compound, symmetry, case, theory, remark, result
perovskite SrTiO3 with 3 Hf for Ti in 8 formula units, -, "one quasi-random cell, stress-free, space group P1", r2SCAN+rVV10, not checked against measurements, effective coordination number (ECN) of hafnium 6; greatest distance of any Hf atom from its ideal site 0.03 Å; mean bond distance around Ti 1.954 Å; shortest Ti–ligand distance 1.871 Å; effective coordination number (ECN) of titanium 5.7; greatest distance of any Ti atom from its ideal site 0.13 Å
an isolated pair of neutral Cl and K atoms, -, "lowest electronic state found, spin-unrestricted", scalar-relativistic r2SCAN, -, number of spin-up minus spin-down electrons with the atoms 1.6 Å apart 0.00; number of spin-up minus spin-down electrons with the atoms 1.8 Å apart 0.00; number of spin-up minus spin-down electrons with the atoms 2 Å apart 0.00; number of spin-up minus spin-down electrons with the atoms 2.2 Å apart 0.00
adsorbed CH3N(CH3)CH2CHN(CH3)CH3 on Si-terminated NiSi2(111), -, -, optB88-vdW//rev-vdW-DF2, the same calculation in rev-vdW-DF2 missed its lab check, E_f [CH4(g)/NH3(g)/H2(g) reference] 4.61 eV
low-density amorphous structure of InGaZnO4 at 5.53 grams per cubic centimetre, -, "O atom (of a hydroxyl; neighbours Zn at 2.01 Å (which has 4 O), Ga at 2.09 Å (5 O), In at 2.25 Å (6 O); H at 0.990 Å; 0.99 Å from the defect) at interstitial H (charge -1; as a hydroxyl; nearest metals Zn at 2.4 Å, Ga at 2.4 Å, Ga at 2.5 Å, Ga at 2.6 Å and In at 2.7 Å)", DFT-r2SCAN, "not checked against measurements; a learned potential made the glass; metals trap two of the electrons, and in HSE06 such forms are almost never as stable as charge +1; includes a lasting rearrangement of the glass; without the cell's charged background, about 0.2 eV higher per unit of positive charge; with the core hole its sign may differ", "O 1s binding energy shift in the initial-state approximation, relative to the O mean in the pristine film 0.56 eV; initial-state ΔBE(O 1s) vs. the same atom without the defect 0.73 eV"
(001)-oriented polar orthorhombic ZrO2 (space group Pca2_1) between short-circuited (0001)-oriented rhenium electrodes, -, "8-cation-layer monodomain film, sharp interfaces, hcp Re electrodes strained to the film lattice, P referenced to cubic fluorite", PBEsol on r2SCAN+rVV10 geometries, not checked against measurements; the electrode is strained by up to 6.0%, "E⊥ in the film (normal to the film plane, negative if opposing P) 3.0 MV/cm"
gaseous Ru(CO)(PMe3), -, name: carbonyl(trimethylphosphine)ruthenium, ωB97M-V//ωB97X-D3(BJ), a ground state's spin is unsure, Ru 4d character of the vertically ionized orbital 78 %; Ru 5s character of the vertically ionized orbital 17 %; r.m.s. radius of the orbital that loses an electron on vertical ionisation 1.4 Å
the reaction H2* → 2 H* on Ru(0001) precovered with 9.8 CO per nm², -, 1.02 nm² cell, rev-vdW-DF2, not checked against measurements, reaction energy for separately adsorbed reactants and products -0.61 eV
an isolated pair of neutral Ar and Tc atoms, -, "lowest electronic state found, relative to the separate atoms", scalar-relativistic r2SCAN, not checked against measurements; r2SCAN's free Tc atom has a configuration that isn't the lowest in CCSD(T), interaction potential at an internuclear distance of 0.9 Å 187.7 eV; interaction potential at an internuclear distance of 1 Å 118.4 eV; interaction potential at an internuclear distance of 1.1 Å 76.95 eV; interaction potential at an internuclear distance of 1.2 Å 51.50 eV; interaction potential at an internuclear distance of 1.3 Å 34.43 eV; interaction potential at an internuclear distance of 1.4 Å 23.22 eV
gas-phase dissociation In(MeCp) → In + MeCp, -, -, CCSD(T)//ωB97X-D3(BJ), not checked against measurements, energy required to break the bond at T = 0 K 3.15 eV
gaseous OF2⁺, -, "doublet, cation of: oxygen difluoride", ωB97X-D3(BJ), -, O(center)–F(ligand) distance 1.301 Å; ∠F–O–F 108 °
CH3CH(CH3)NC(CH3)NC(CH)CH3* dissociation into CH3CH(CH3)NC(CH3)N* and CH3CCH* on the Co/Si-terminated CoSi(100) surface, -, -, r2SCAN+rVV10//rev-vdW-DF2, the same calculation in rev-vdW-DF2 missed its lab check; the slab's lower magnetic state isn't used, forward activation barrier from the adsorbed reactant 0.54 eV
gas-phase dissociative ionization e⁻ + SiEtCl3 → SiEtCl2 + Cl⁺ + 2 e⁻, -, -, r2SCAN-D4//ωB97X-D3(BJ), not checked against measurements, thermodynamic threshold energy at 0 K 17.71 eV
hydroxyl-covered monoclinic HfO2(-111) with OH densities of 2.3 nm⁻² (terminal) and 2.3 nm⁻² (bridging), -, "C atom (bonded to 3 H and C; one of 2 alike) of intact adsorbed acetone, areal coverage of 0.76 per square nanometer", PBEsol ΔSCF on r2SCAN+rVV10 geometries, "its lab check passed, but had no case like this; a bond of the surface opens", "C 1s core ionization energy (relative to the vacuum level of the surface with no adsorbate, calibrated using one experimental peak) 289.92 eV"
amorphous silicon oxycarbide with 9% C and no H (modelled as Si42C10O64), -, "reaction Si-C + NH3 → Si-NH2 + H-C of one molecule with one Si-C bond, lowest found in a search over such bonds", PBE0-D3(BJ) on r2SCAN+rVV10 geometries, the same calculation in r2SCAN+rVV10 missed its lab check on reaction energies; the glass is a bond-switching model, reaction energy relative to the gas-phase molecule and the pristine glass (negative = exothermic) -2.03 eV
"anatase TiO2:Sr (1 Sr replacing Ti, 1 O vacancy, 16-formula-unit cell)", -, "most favorable arrangement found, cell and ions relaxed, space group Pm, axes referred to ideal anatase, a ≤ b", DFT-PBEsol, "the same calculation in r2SCAN+rVV10 missed its lab check; the cell is polar, so this may be a frozen ferroelectric's response", "soft-mode frequency along the a axis 248 1/cm; soft phonon frequency for polarization along b 90 1/cm; c-axis soft-mode frequency 307 1/cm; soft-mode share of the a-axis lattice permittivity 0.25; soft-mode share of the b-axis lattice permittivity 0.12; soft-mode fraction of the ionic dielectric tensor component ε_ion,cc 0.44"
transition state of the gas-phase silylation Ti(N(CH3)2)3Cp + SiH4 → Ti(N(CH3)2)2(SiH3)Cp + HN(CH3)2, -, S = 0 pathway, ωB97X-D3(BJ), -, distance between the Ti and N atoms of the bond being broken 2.13 Å; Mayer bond order for the Ti-N bond being cleaved 0.59; distance between the H and Si atoms of the bond being broken 2.00 Å; Mayer bond order for the H-Si bond being cleaved 0.64; length of the forming Ti–Si bond 3.76 Å; MBO(Ti···Si) for the bond being formed 0.11
Pd5Al3, "Pbam, orthorhombic", "r2SCAN-relaxed structure, c < a < b", DFT-HSE06, -, Sharvin conductance per unit area through the (111) plane 0.434 ×10¹⁵ S/m²
reaction HCl* + O* → OH* + Cl* on Si-terminated C54-TiSi2(111), -, -, harmonic transition-state theory on r2SCAN+rVV10//rev-vdW-DF2, the same calculation in rev-vdW-DF2 missed its lab check on barriers; a lower minimum lies just before the saddle, "log₁₀(k1/s⁻¹), forward step, per site with θ = 1 for each adsorbed reactant, T = 200 °C 12.3; log₁₀(k1/s⁻¹), forward step, per site with θ = 1 for each adsorbed reactant, T = 300 °C 12.1; log₁₀(k1/s⁻¹), forward step, per site with θ = 1 for each adsorbed reactant, T = 400 °C 12.0"
pristine Mo(110), -, "W atom (in ClW; bonded to Cl, and to 4 Mo of the surface) of reacted WCl5 (split into ClW (on Mo) and 4 × Cl (on Mo)), areal coverage of 0.89 per square nanometer", r2SCAN+rVV10, other products may be lower, d_W-Cl 2.29 Å; shortest adsorbate–surface W–Mo distance 2.46 Å; longest adsorbate–surface W–Mo bond 2.68 Å; height above the topmost non-hydrogen atom of the adsorbate-free surface 1.9 Å
bare Cu(111) surface, -, "reaction Hf(OtBu)4 → Hf(OtBu)3* + OtBu* (Hf(OtBu)4 = tetrakis(tert-butoxo)hafnium) at a full inhibitor layer of butylphosphonic acid (bound by BuPO3H2 → PC4H10O3* + ½ H2; 5.4 per nm²), cell footprint 1.48 nm², gas pressure set to 10 Pa", transition-state theory on r2SCAN+rVV10, "not checked against measurements; a structure isn't fully relaxed; a surface atom is drawn up, over an unknown barrier; from a constrained structure, not a true saddle; its electronic state is in doubt; the final products' energy is unknown; with estimated vibrations", "lg(r_net / s⁻¹) per site, competing pathways excluded, T = 150 °C -50.9; lg(r_net / s⁻¹) per site, competing pathways excluded, T = 250 °C -42.0; lg(r_net / s⁻¹) per site, competing pathways excluded, T = 350 °C -36.0"
bare TiN(100) surface, -, "reaction Mo(NtBu)2(NMe2)2 → Mo(NtBu)2(NMe2)* + NMe2* (Mo(NtBu)2(NMe2)2 = bis(tert-butylimido)bis(dimethylamido)molybdenum) at a full inhibitor layer of bis(dimethylamino)dimethylsilane (bound by SiMe2(NMe2)2 → SiC4H12N* + C2H6N*; 1.1 per nm²), cell footprint 1.78 nm², gas pressure set to 10 Pa", transition-state theory on rev-vdW-DF2//r2SCAN+rVV10, "not checked against measurements; a product has no bond to the surface, and might desorb; the product can fall back, so it assumes a further step that takes 1 s; with estimated vibrations", "lg(r_net / s⁻¹) per site, competing pathways excluded, T = 150 °C -21.4; lg(r_net / s⁻¹) per site, competing pathways excluded, T = 250 °C -21.0; lg(r_net / s⁻¹) per site, competing pathways excluded, T = 350 °C -20.7"
CH3CH2CHC(ads) on Ir(211), -, -, rev-vdW-DF2, this method missed its lab check, formation energy ΔEf with respect to gaseous CH4 and H2 2.26 eV
H-terminated Si(100)-(2×1) (one H per dimer atom), -, "In atom (in Cl3In; bonded to 3 Cl, and to Si of the surface) of reacted InCl3 (inserted into a surface Si-Si bond), areal coverage of 0.85 per square nanometer", r2SCAN ΔSCF on r2SCAN+rVV10 geometries, not checked against measurements; other products may be lower, In 3d5/2 binding energy shift relative to In bonded to 3 Cl in gas-phase InCl3 -3.66 eV; initial-state component of the In 3d5/2 binding energy shift with respect to In coordinated by 3 Cl atoms in gaseous InCl3 -1.63 eV; final-state contribution to the In 3d5/2 core-level shift relative to In bonded to 3 Cl in gas-phase InCl3 -2.03 eV
an isolated pair of neutral Tc and Cd atoms, -, "lowest electronic state found, the interaction energy over the bare nuclei's repulsion", scalar-relativistic r2SCAN, not checked against measurements, screening function χ at an internuclear separation of 0.8 Å 0.0155; screening function χ at an internuclear separation of 0.9 Å 0.0105; screening function χ at an internuclear separation of 1 Å 0.00736
isolated neutral Rh–Cs diatomic system, -, "lowest-lying state found, central collision (b = 0), energy in the centre-of-mass frame", scalar-relativistic Hartree-Fock, not checked against measurements, closest-approach distance at 3000 eV 0.522 Å
aqueous-phase reaction between HF and GeH(OH)2(SiH3) forming H2 and GeF(OH)2(SiH3), -, "in pure water, 1 M undissociated molecules, continuum solvation only", ωB97M-V/C-PCM//B3LYP-D4, checked against only a few measurements, change in Gibbs energy on reaction at 25 °C -59.8 kJ mol⁻¹
antiperovskite Sc3SnC, -, relaxed using the r2SCAN functional, r2SCAN + SOC + Boltzmann transport with a constant mean free path, the same calculation in r2SCAN missed its lab check, apparent carrier conc. n_Hall at 295 K (from magnitude of avg. RH) 1.61 ×10²² cm⁻³; Hall mobility at 295 K normalized to a 1 nm mean free path 1.96 cm2/V·s
alpha-Al2O3, R-3c, "Zr on Al's site, charge +1, no free-carrier scattering, averaged over directions", HSE06 (partly with r2SCAN force constants) + T-matrix and Boltzmann transport, the same calculation in r2SCAN missed its lab check on dopants that give free carriers; the defect's scattering is probably a little low, "lattice thermal conductivity (LTC) with 1 × 10^17 defects/cm^3 at T = 300 K 37.3 W/m-K; kL (300 K, defect conc. 1e18 cm⁻³) 37.1 W/m-K; κ_lat(300 K) at a defect concentration of 1×10¹⁹ cm⁻³ 35.5 W/m-K; kph (300 K, defect conc. 1e20 cm⁻³) 27.7 W/m-K; lattice thermal conductivity κL (300 K, 1e21 defects/cm³) 14.0 W/m-K"
GaAs, "F-43m, cubic", "Al on Ga's site at the intrinsic stacking fault on (111), q = 0", PBEsol on rescaled r2SCAN geometries (VASP), not checked against measurements, "ΔE_seg (site adjacent to the fault plane, nearest position, negative = segregation favored) -0.013 eV"
oxygen vacancy (V_O) close to the interface between amorphous HfO2 and amorphous InGaZnO4, -, "0.0 Å into the amorphous HfO2 from interface 1, total charge +2, reaction: H in the O vacancy + H on a nearby anion → the vacancy + H2", r2SCAN + transition-state theory with a kT/h prefactor, one path at one site in one model; may include a change elsewhere in the stack; not checked against measurements, log10 of the zero-point-energy-corrected forward reaction frequency in Hz (s⁻¹) at 125 °C -0.6; log10 of the zero-point-energy-corrected forward reaction frequency in Hz (s⁻¹) at 400 °C 5.2
rutile GeO2, P42/mnm, "Cu on Ge's site, charge -1, spin 1, about D2h symmetry, nucleus: O with 3 Ge at 1.87 to 1.91 Å, 4.43 Å from the atom with the most spin, mean of 8 alike", PBEsol on HSE06 geometries, -, isotropic hyperfine parameter a for ¹⁷O -1.04 MHz; uniaxial hyperfine constant b of the oxygen-17 nucleus (A∥ = a + 2b) -0.96 MHz; ¹⁷O nuclear quadrupole coupling e²Qq/h 7.86 MHz; site spin magnetisation (Voronoi-cell integration) 0.010 electrons
one nitrogen atom incorporated on the silicon sublattice of NiSi at 1.6 Å below the Ni/Si-terminated (010) face, -, "nitrogen atom shifts off its nominal site on relaxing, crystal axes b < a < c", rev-vdW-DF2, "this method missed its lab check on pure metals; metastable, as a structure with a displaced host atom lies lower", "ΔE_sub (N from NH3(g) − 3/2 H2(g), Si to Si(s)) 2.23 eV; segregation energy E_seg with respect to the same type of site at a depth of 5.0 Å (negative if this site is favoured) -1.49 eV"